DFT results

Crystal; Space group; System; Functional; Remark; Result
CF2 on amorphous HfO2 with 6.7 OH/nm²; -; adsorbed without dissociation, 0.84/nm²; r2SCAN+rVV10; "not checked against measurements; partly dissociated, with a bond stretched by over 18%; one small patch, and a learned potential made the glass; at best metastable, as a reacted form is lower in r2SCAN+rVV10; a bond of the surface opens"; adsorption energy (negative if bound) -1.76 eV
MeSH adsorbed on dried amorphous SiO2, with strained, exposed Si and 1.4 free OH per nm²; -; adsorbed without dissociation, 0.69/nm²; r2SCAN+rVV10; "one small patch, and a learned potential made the glass; the surface is metastable, as it has a lower form"; "net Bader charge on the adsorbate 0.10 e; vacuum level shift on adsorption -0.89 eV"
In-Ga-O in the amorphous phase (In:Ga at. ratio 3:1); -; "O atom (bonded to 3 In and 1 Ga; 2.73 Å from the defect) at an O vacancy holding one H (charge -1; as H on metal; the missing O was bonded to 3 In and 1 Ga; nearest metals In at 2.1 Å, Ga at 2.2 Å, In at 2.5 Å, In at 2.7 Å and In at 3.7 Å)"; DFT (r2SCAN); "such values missed their lab check; a learned potential made the glass; it may ionize in a larger cell; metals trap two of the electrons, and in HSE06 such forms are almost never as stable as charge +1"; "quadrupole coupling C_Q of ¹⁷O 0.97 MHz; field-gradient asymmetry η 0.22"
Si interstitial inside the layer of free-standing monolayer 2H-MoSe2; -; -; rev-vdW-DF2; "the same atoms are lower as another defect; such values missed their lab check"; "transition level above valence band (+1/0) -0.23 eV; transition level below conduction band (+1/0) 1.73 eV; transition level relative to the vacuum level (+1/0) -5.77 eV"
diamond-cubic Ge; Fd-3m; Ti on Ge's site, neutral; DFT (r2SCAN); -; "distance from Ti to Ge (the 4 nearest Ge) 2.52 Å; stretching force constant between Ti and Ge (the 4 nearest Ge) 7.5 eV/Å²"
gas-phase reaction Ru(thd)2 → Ru(thd) + thd; -; thd: 2,2,6,6-tetramethyl-3,5-heptanedionato; PBE0-D3(BJ); -; "Ru-O distance to the leaving ligand in the reactant 1.976 Å; total Wiberg-Mayer bond order to the leaving ligand 0.95; Bader charge on the leaving ligand in the reactant -0.63 e; electronic dissociation energy to unrelaxed fragments 534 kJ/mol"
In-Zn-O in the amorphous phase (In:Zn at. ratio 2:1); -; "Zn atom (bonded to 4 O; 3.80 Å from the defect) at an O vacancy holding one H (charge +1; as H on metal; the missing O was bonded to 3 In; nearest metals In at 2.0 Å, In at 2.1 Å, In at 2.8 Å, In at 3.3 Å and In at 3.7 Å)"; LAK on r2SCAN geometries; "such values missed their lab check; a learned potential made the glass"; quadrupole coupling C_Q of ⁶⁷Zn 20.2 MHz
OH-terminated a-WO3 (4.1 OH/nm²) as a model for tungsten native oxide; -; "reaction Ru(tmm)(CO)3 → Ru(tmm)(CO)2* + CO (Ru(tmm)(CO)3 = tricarbonyl(trimethylenemethane)ruthenium) at a full inhibitor layer of (dimethylamino)trimethylsilane (bound by SiMe3(NMe2) + H* → SiC3H9* + C2H7N; 2.7 per nm²), less one molecule per cell,, in-plane cell area 1.46 nm², pressure of the gas 10 Pa"; transition-state theory on rev-vdW-DF2//r2SCAN+rVV10; "not checked against measurements; an unconfirmed saddle; one patch of a glass that a learned potential made; with estimated vibrations"; "Arrhenius activation energy of the reaction from the adsorbed state (250 °C) 1.71 eV; log10 of the rate constant of the reaction from the adsorbed state in s⁻¹ (250 °C) -2.6; log10 of the reverse rate constant in s⁻¹ (250 °C) 10.3; log10 of the reaction probability per collision (250 °C) -15.1"
GaMe3 adsorbed on fluorinated β-Ga2O3(010), with 2.9 terminal F and 8.7 bridging F per nm²; -; adsorbed without dissociation, 0.73/nm²; RPBE-D3//r2SCAN+rVV10; "not checked against measurements; partly dissociated, with a bond stretched by over 18%; the surface is metastable, as it has a lower form; at best metastable, as a reacted form is lower in r2SCAN+rVV10"; adsorption energy (negative if bound) -0.94 eV
hydroxylated hexagonal La2O3(0001), with 10.0 OH per nm²; -; "C atom (in C6H16HfN2; bonded to 3 H and N; one of 2 alike) of the adsorbed product of the step O-H* + O-Hf(NEtMe)3* → (O)2Hf(NEtMe)2* + HNEtMe (earlier: Hf(NEtMe)4 binds at O-H and loses NEtMe as HNEtMe), coverage 0.83 per nm²"; PBEsol ΔSCF on r2SCAN+rVV10 geometries; "not checked against measurements; one of several forms of this termination; the surface is metastable, as it has a lower form; the product may have lower forms; a little less sure, as it converged slowly"; core-level C 1s binding-energy shift (relative to C bonded to 3 H and N in gaseous Hf(NEtMe)4) -1.74 eV
the gas-phase dissociative electron attachment e⁻ + TiCl3(NHtBu) → TiCl3⁻ + NHtBu; -; -; B2GP-PLYP-D3(BJ)//ωB97X-D3(BJ); not checked against measurements; thermochemical threshold energy at 0 K 1.61 eV
nitrided SiO2/Si(001); -; "Si atom (bonded to 1 O at 1.68 Å and 2 Si at 2.40 Å; 2.5 Å from the defect's centre; 1.3 Å into the Si from the interface) at a regular Si-Si bond with added H (charge -1; 1.2 Å into the Si from the interface) in a stack"; hybrid DFT (HSE06); "one small model of the interface; atoms move off their sites"; intrinsic-atomic-orbital (IAO) charge of Si (ground state) 0.35 e
HF-adsorbed InP(110) (surface density 2.0 HF nm⁻², no preadsorbed species); -; 1.47 nm² supercell; rev-vdW-DF2//r2SCAN+rVV10; "a rebuilt layer, which a real surface needn't reach; r2SCAN+rVV10 missed its lab check on level shifts"; shift of the vacuum level from the unmodified surface (against the potential deep in the slab) -0.16 eV
silicon (001) (clean, 2x1 reconstruction); -; "band of the rock of CH3 bonded to Si (mixed with the wag of SiH2 bonded to C and Si; 2 modes per cell) at the reacting site after the step SiH3CH3(g) → SiH2CH3* + H* (at the two atoms of one dimer (bare Si and bare Si)), 2.4 nm² surface cell"; DFT (PBEsol); "not checked against measurements; the product may have lower forms; rough, from few k-points"; infrared intensity (per cell, summed over both in-plane directions) 200 km/mol
amorphous In-Ga-Zn oxide (In:Ga:Zn = 2:1:2); -; O atom (bonded to 1 In, 2 Ga and 1 Zn at 1.86 to 2.24 Å), defect-free, quenched sample 2; LAK on r2SCAN geometries; "such values missed their lab check; a learned potential made the glass"; quadrupole coupling C_Q of ¹⁷O -3.21 MHz
Pca2₁ ZrO2 with 3.12% Ba on cation sites, compensated by vacancies on 1.56% of O sites; -; film orientation (001), biaxial strain -1%, alloy model: one Zr31BaO63 SQS, domain state: single, tensor axes: 1 = long axis, 3 = P direction from the fluorite reference; DFT (LDA); not checked against measurements; "elastic constant C11 407 GPa; elastic constant C22 356 GPa; elastic constant C33 363 GPa; elastic constant C23 126 GPa; elastic constant C13 132 GPa; elastic constant C12 173 GPa"
amorphous In-Ga-Zn oxide (In:Ga:Zn = 1:4:1); -; O atom (bonded to 1 Ga and 2 Zn at 1.82 to 2.02 Å), defect-free, quenched sample 2; DFT (r2SCAN); "such values missed their lab check; a learned potential made the glass"; "quadrupole coupling C_Q of ¹⁷O 4.38 MHz; field-gradient asymmetry η 0.13"
indium gallium zinc oxide (ZnInGaO4); R3m; Ba replacing Zn; r2SCAN with HSE06 band edges + a polaron self-interaction correction; such peaks were too low in GaN; emission peak if radiative (electron capture at charge +1) 1.77 eV
AlN(10-10) surface carrying 6.5 adsorbed hydrogen atoms per nm², with no adsorbates beforehand; -; 0.93 nm² supercell; r2SCAN+rVV10; -; number of broken back bonds in the cell 0.0
the second intermediate in the aqueous cleavage of the Si-O bond of SiH3-OH by HF; -; "3 further explicit waters, etchant at 1 mol/L, associative path; at this point: adduct"; B3LYP-D4/C-PCM; -; "Si-O distance (bond to the leaving group) 2.362 Å; Si-F distance (new bond) 1.671 Å; angle between the new bond and the bond to the leaving group 178 degrees"
neutral complex [Mn(C6H4O2)(H2O)4] in water; -; "octahedral, sextet, ligand bound by 2 phenolic O; ligand, in any protonation state: catecholate"; B3LYP-D4/C-PCM with no outer waters; -; "shortest bond length from Mn to the ligand's phenolic O 2.087 Å; longest bond length from Mn to the ligand's phenolic O 2.094 Å; shortest bond length from Mn to water 2.263 Å; longest bond length from Mn to water 2.304 Å"
SiI3CH3 on the Si-terminated (021) facet of TiSi2 in the C49 structure (axis convention a < c < b); -; -; rev-vdW-DF2; -; "zero-point energy change on adsorption 0 eV; net Bader charge on the adsorbate -0.06 e; work function change on adsorption (one adsorbate per 1.36 nm²) -0.35 eV; highest harmonic wavenumber of the adsorbate 3030 cm-1"
W; Im-3m; Zn on W's site next to a vacancy of W, in the lowest form on its migration path; DFT (PBEsol); this method missed its lab check; relaxation volume -7.1 Å³
CuAu-ordered GaAlAs2; -; Ru replacing Ga, ordered phase of the alloy; hybrid DFT (HSE06); less sure for a partly filled d or f shell; "transition level above valence band (+1/0) 0.78 eV; transition level below conduction band (+1/0) 1.07 eV; transition level above valence band (0/-1) 1.24 eV; transition level below conduction band (0/-1) 0.60 eV"
BPSG (Si28B6P4O75 model, Si:B:P = 14:3:2); -; reaction P-O + HF → P-F + H-O of one molecule with one P-O bond, at one 1.56 Å bond picked for a low transition state, with the attacked P bonded to 4 O, and the leaving O to 1 P and 1 Si at an angle of 147° to the bond, with the molecule beside it, before it reacts; r2SCAN+rVV10; the glass is a bond-switching model; "Bader charge of the attacked P 3.79 e; Bader charge of the leaving O -1.60 e; Bader charge of the molecule's F -0.81 e; Bader charge of the transferred H 0.74 e"
aqueous half-reaction [WO(OH)3(H2O)2] + e⁻ ⇌ [W(OH)5(H2O)]⁻; -; -; r2SCAN-D4/SMD//B3LYP-D4 with 12 explicit outer waters; the method's mean absolute error on like measurements is 0.30 V; standard reduction potential vs SHE -1.46 V
amorphous In-Ga-Zn oxide (In:Ga:Zn = 3:2:1); -; "O atom (bonded to 3 In and 1 Ga; to 2 In and 1 Ga without the defect; 3.58 Å from the defect) at interstitial H (charge -1; as H on metal; nearest metals Ga at 1.8 Å, In at 2.0 Å, Zn at 2.4 Å, In at 2.5 Å and Ga at 2.8 Å)"; LAK on r2SCAN geometries; "such values missed their lab check; a learned potential made the glass; usually not the lowest form at this charge; includes a lasting rearrangement of the glass"; quadrupole coupling C_Q of ¹⁷O 3.36 MHz
Al(N(CH3)2)2F/IrAl(110) (Al/Ir termination); -; -; detailed balance with unit sticking on RPBE//rev-vdW-DF2; the same calculation in rev-vdW-DF2 missed its lab check on binding energies; "log10 of the desorption rate constant in s⁻¹ (200 °C) 5.6; log10 of the desorption rate constant in s⁻¹ (300 °C) 8.1; log10 of the desorption rate constant in s⁻¹ (400 °C) 9.7"
a-Ta2O5 slab with 4.7 surface OH per nm²; -; "reaction [C4H9S]* + HfCl4 → Cl* + [C4H9S]HfCl3* at a full inhibitor layer of butanethiol (bound by BuSH + OH* → C4H9S* + H2O; 3.1 per nm²), less one molecule per cell,, in-plane cell area 1.27 nm², pressure of the gas 10 Pa"; transition-state theory on optB88-vdW//r2SCAN+rVV10; "not checked against measurements; an unconfirmed saddle; one patch of a glass that a learned potential made; the slab has a lower form; with estimated vibrations"; log10 of the rate constant of the reaction from the adsorbed state in s⁻¹ (250 °C) 5.9
GaN(0001), with H on three in four of the top Ga atoms; -; "surface Ga atom (bonded to H and 3 N; level with the surface's top heavy atom; one of 9 alike)"; HSE06 ΔSCF on r2SCAN+rVV10 geometries; "its lab check passed, but had no case like this; the slab has an unscreened polarization field; its calibration, in a metal, may not carry over"; core-level Ga 2p3/2 binding energy (from the vacuum level, calibrated to one measured line) 1122.51 eV
*CH3CH2CH2CH2 → *CH3CH2CH2CH + *H on Al3Ti(110) (Al-terminated); -; -; optB88-vdW//rev-vdW-DF2; not checked against measurements; reaction energy (each species adsorbed separately) 0.25 eV
amorphous Al2O3 with 7.2 OH per nm²; -; reaction O-H* + Si3H8 → O-SiH2(SiH3)* + SiH4, 1.11 nm² cell; rev-vdW-DF2//r2SCAN+rVV10; "r2SCAN+rVV10 missed its lab check on barriers; a higher saddle may lie on the way; includes a surface proton's move; one patch of a glass that a learned potential made; other bonds change too; the slab has a lower form"; activation barrier (from the adsorbed state) 1.09 eV